| Formula | Space group | Theory | Remark | Highest zone-center phonon [cm⁻¹] |
|---|---|---|---|---|
| ZrNiCuAl | No. 216 | LDA | without LO-TO splitting | 283 |